Simulation summary

Formula & Symmetry & Case & Theory & Remark & Result \\
\hline
non-crystalline In-Zn oxide of metal composition In:Zn = 5:1 & - & O atom (bonded to 3 In; to 4 In without the defect; 2.88 Å from the defect) at an O vacancy holding two H (charge 0; as two H on metals; the missing O was bonded to 2 In and 1 Zn; nearest metals Zn at 2.0 Å, In at 2.2 Å, In at 2.5 Å, Zn at 2.7 Å and In at 3.5 Å) & r2SCAN meta-GGA & such values missed their lab check; a learned potential made the glass; includes a lasting rearrangement of the glass & ¹⁷O NMR quadrupolar coupling parameter C_Q 3.03 MHz; EFG asymmetry parameter η 0.46 \\
(2×2)-O/Ir(111), 0.25 ML in fcc hollow sites & - & band of the C-C stretch of CH bonded to two C and Ru (mixed with the bend of CH bonded to two C and Ru; C-C stretch of CH2 bonded to two C; the 3rd highest in wavenumber of 4 such; one mode per cell) at the reacting site after the step Ru(EtCp)2 → C14H17Ru* + H* (Ru(EtCp)2 dissociates at a C-H bond of an ethyl's CH3), 1.0 nm² supercell & rev-vdW-DF2 & not checked against measurements; the product may have lower forms & IR intensity per cell with the field normal to the surface 0.2 km/mol \\
V & Im-3m, no. 229 & tensile axis ∥ [111], all other σij = 0 & r2SCAN meta-GGA & - & transverse strain ε⊥ orthogonal to [1-10] and the load under an applied tensile strain of 1% -0.5 %; transverse strain ε⊥ orthogonal to [1-10] and the load under an applied tensile strain of 2.5% -1.1 %; transverse strain ε⊥ orthogonal to [1-10] and the load under an applied tensile strain of 5% -2.1 %; transverse strain ε⊥ orthogonal to [1-10] and the load under an applied tensile strain of 5.6% -2.4 %; transverse strain ε⊥ orthogonal to [1-10] and the load under an applied tensile strain of 6.2% -2.7 %; transverse strain ε⊥ orthogonal to [1-10] and the load under an applied tensile strain of 6.9% -3.0 % \\
amorphous In-Ga-Zn oxide (In:Ga:Zn = 1:3:6) & - & In atom (neighbours O at 2.08, 2.21, 2.25, 2.26 and 2.53 Å; nearest metal Zn at 2.81 Å; 1.16 Å from the defect) with the most spin in its sphere at an O vacancy with one H 2.8 Å away (charge 0; as H on metal; the missing O was bonded to 2 In, 1 Ga and 1 Zn; the metals nearest to the vacant site are In at 1.2 Å, Zn at 1.9 Å, Ga at 2.5 Å, In at 3.2 Å and Zn at 3.4 Å) & HSE06 on r2SCAN geometries & a learned potential made the glass; it may ionize in a larger cell; this form is never the stable one in HSE06 & Ns↑ − Ns↓ in the atom's PAW sphere 0.164 electrons; α minus β p-electron population in the atom's PAW sphere 0.066 electrons; local d spin magnetization in the PAW sphere 0.006 electrons \\
W & Im-3m, no. 229 & foreign Mo atom on the (110) crystal face, stepped (5 4 -1) surface without reconstruction, 11.6 Å terraces, steps parallel to [1-11], one first-layer W at the bottom of the step replaced by Mo every 8.2 Å along the step & RPBE on rescaled PBEsol geometries & - & Mo site moment, m(Mo) 0.0 μB \\
non-crystalline Ga-Zn oxide of metal composition Ga:Zn = 1:5 & - & O atom (bonded to 4 Zn; 3.96 Å from the defect) at an O vacancy (charge 0; the missing O was bonded to 5 Zn; nearest metals Zn at 1.9 Å, Zn at 2.0 Å, Zn at 2.1 Å, Zn at 2.4 Å and Zn at 2.6 Å) & LAK on r2SCAN geometries & such values missed their lab check; a learned potential made the glass & ¹⁷O NMR quadrupolar coupling parameter C_Q -2.04 MHz \\
3C-SiC (F-43m) with V on 3.12% of the Si sites (1.5×10²¹ cm⁻³) & - & periodic array of neutral dopants, at the undoped r2SCAN lattice, site symmetry -42m, no spin-orbit coupling & r2SCAN meta-GGA & not checked against measurements; another form is close in energy, and other methods may prefer it & band centre of the lowest spin-majority V d band within the conduction band, measured from the valence band maximum 1.92 eV; bottom of the lowest majority-spin V d level in the conduction band, above the valence band edge 1.83 eV; top of the lowest majority-spin V d level in the conduction band above the valence band edge 1.98 eV; filling fraction of the lowest majority-spin V d level resonant with the conduction band 0.0 %; fraction on V of the lowest V d level in the majority-spin conduction band 83 % \\
amorphous oxide with a metal composition of In:Ga:Zn = 1:2:1 & - & 99 O atoms, quenched structure 6, no defects & r2SCAN meta-GGA & not checked against measurements; a learned potential made the glass & mean O 1s core-level binding-energy shift in the initial-state approximation for the 23 sites coordinated by 1 In and 2 Ga, referenced to the mean of all O sites -0.01 eV; mean initial-state O 1s BE of the 7 atoms with a first shell of 1 In, 2 Ga and 1 Zn minus that of all O atoms 0.34 eV; mean initial-state O 1s BE of the 16 atoms with a first shell of 1 In, 1 Ga and 1 Zn minus that of all O atoms -0.18 eV; mean initial-state O 1s BE of the 5 atoms with a first shell of 1 In, 1 Ga and 2 Zn minus that of all O atoms 0.32 eV \\